r2SCAN+D3(BJ)-ATM gives Sc2Ru3In (space group Cmmm) an E_f of -0.44 eV atom⁻¹.
r²SCAN predicts that a neutral C interstitial in TaTi2C2Si (space group P-3m1) (48-atom cell) has a density of states within about 0.4 eV of the Fermi energy of 0.266 states/eV per atom.
r²SCAN predicts that a neutral Ge-on-Sn antisite (site 4 of 5) in Sn5Ge2Si5 (space group P3m1) (36-atom cell) has a mean radial displacement of the defect's first coordination shell (positive outward) of -0.140 Å and a maximum atomic displacement in the host lattice of 0.162 Å.
r2SCAN+rVV10 gives Ru substituting for Rh (Ru_{Rh}) in V2WRh (space group P4/mmm, no. 123) (1 in 8) a density of states within about 0.4 eV of the Fermi energy of 0.990 states/eV per atom.
HISS predicts that Co3Pt4Ni2(1 0 0) (space group C2/m, no. 12) (7.8 Å film) has a vacuum work function of 4.41 eV.
DFT-LDA predicts that the (10-10) surface of Fe3Al (space group P63/mmc) (8.8 Å film) has a vacuum work function of 4.52 eV.
GGA-PBEsol predicts that Mg2Cd3Te5(11-20) (space group R3m, no. 160) (4.6 Å film) has a VBM depth below vacuum of 5.61 eV.
HSE predicts that Ti5FeN6(0 1 0) (space group C2/m, no. 12) (8.9 Å film) (remark: not the ground state; doubtful: it includes the strain energy of another functional's geometry) has a specific surface energy of 2.95 J/m2.
optPBE-vdW gives Pd6Ga6AlCd2 (space group R-3, no. 148) a mixing energy relative to Pd2Ga2Al and Pd2Ga2Cd in the P-3m1 structure of -3.578 meV/atom.
In the lab, ZnTa2O6 (Pbcn) shows a band gap of 4.36 eV. r²SCAN gives trirutile ZnTa2O6 a computed max. energy gap near E_F of 3.392 eV and a computed E_gap (HOMO-LUMO) of 3.392 eV.
mBEEF gives KLiNb2O6 (space group R3, no. 146) (remark: doubtful: the cell and its end members may not have kept one structure) a mixing energy relative to LiNbO3 and KNbO3 in the R3c structure of 49.99 meV/atom.
HSE predicts that In6GaPAs6 (space group Cm, no. 8) has a computed max. energy gap near E_F of 0.340 eV and a computed E_gap (HOMO-LUMO) of 0.340 eV.
r2SCAN+rVV10 predicts that neutral interstitial H (H_{i}) in GaAlP2 (space group P3m1, no. 156) (36-atom cell, from the pure elements) (remark: doubtful: it includes the strain energy of another functional's geometry) has a defect formation enthalpy ΔH_f of 2.03 eV.
HSE12 predicts that Ta2Nb2CN3(11-20) (space group P-3m1, no. 164) (6.1 Å film) (remark: doubtful: it includes the strain energy of another functional's geometry) has a specific surface energy of 2.58 J/m2.
HSE gives Ga substituting for Sb (4-fold site) in Sr2Ir4InSb3 (space group C222) (1 in 9) a density of states within about 0.4 eV of the Fermi energy of 0.405 states/eV per atom.
BEEF-vdW gives MgScHf (space group P4/nmm, no. 129) a density of states within about 0.2 eV of the Fermi energy of 0.922 states/eV per atom.
r2SCAN+SOC gives SrSc2In3 (space group P4/mmm) a density of states within about 0.4 eV of the Fermi energy of 0.652 states/eV per atom.
DFT-LDA gives Sb substituting for Te (SbTe) (site 3 of 4) in MgCd5Se2Te4 (space group P3m1, no. 156) (1 in 12) (remark: doubtful: the moment doesn't fit the electron count, so bands are partly filled on this k-mesh) a net spin magnetization integrated over the cell of 0.553 Bohr magnetons and a largest local spin magnetic moment μ_spin of 0.102 Bohr magnetons.
r²SCAN gives WCoPt (space group Imm2, no. 44) an a-axis lattice constant of 2.702 Å, a b of 3.702 Å, a c lattice constant of 8.181 Å, a theoretical density of 17.77 g cm⁻³, an average nearest-neighbor distance ⟨d_NN⟩ of 2.610 Å and a shortest interatomic contact of 2.598 Å.
GGA-PBEsol gives Ga substituting for Si (GaSi) (site 4 of 4) in Sn4Si4CGe7 (space group P1, no. 1) (1 in 8) a computed E_gap (HOMO-LUMO) of 0.000 eV.
r²SCAN predicts that a neutral In vacancy defect (VIn) (site 3 of 4) in In4GaAl2As7 (space group R3m, no. 160) (42-atom cell) (remark: doubtful: the moment doesn't fit the electron count, so bands are partly filled on this k-mesh) has a net spin magnetization integrated over the cell of 0.555 Bohr magnetons and a largest local spin magnetic moment μ_spin of 0.117 Bohr magnetons.
r²SCAN predicts that neutral interstitial F (F_{i}) in Ba4SrTe5 (space group R-3m, no. 166) (30-atom cell, from the pure elements) has a defect formation enthalpy ΔH_f of -2.92 eV.
r²SCAN gives a (001) film of InSe (about 9 Å thick) a computed E_g of 0.00 eV.
GGA-PBEsol gives YMoN3 (space group P21/m) a V/N of 15.1 Å3/atom.